Calculated properties

GaTe (space group R-3m, #166)
functional: HSE06+D3(BJ)
Poisson's ratio (Hill average): 0.225

TiPdIn (space group P-62m, #189)
functional: r2SCAN
remark: doubtful
volume: 17.5 Å³/atom